Simulation summary

RPBE//r2SCAN+rVV10 predicts that the reaction HF(g) → HF(surface, split or whole) on reconstructed, F-bearing fluorinated wurtzite ZnO(101̄0) surface with 4.5 HF/nm² adsorbed (1.34 nm² cell) (remark: not checked against measurements; a rebuilt layer, which a real surface needn't reach) has a mean reaction energy (from zero up to this coverage) of -0.40 eV and a mean reaction energy (from 3.0 per nm² up to this coverage) of -0.20 eV.